| Crystal | Functional | Remark | Log10 of the forward rate constant in s⁻¹ (200 °C) | Log10 of the forward rate constant in s⁻¹ (300 °C) | Log10 of the forward rate constant in s⁻¹ (400 °C) | Log10 of the backward rate constant in s⁻¹ (300 °C, per site at unit coverages) |
|---|---|---|---|---|---|---|
| dissociation of adsorbed CH3 into adsorbed CH2 and H on Ru(0001) | harmonic transition-state theory on RPBE//rev-vdW-DF2 | - | 8.9 | 9.6 | 10.1 | 7.7 |
| dissociation of adsorbed MoOCl into adsorbed MoO and Cl on Mo(110) | harmonic transition-state theory on rev-vdW-DF2 | this method missed its lab check on barriers | 8.5 | 9.2 | 9.7 | 10.6 |